Computed values

Calculations on Si2GeO6 in C2 with rigid-ion Morse (force field) yield a volume of 14 Å³/atom.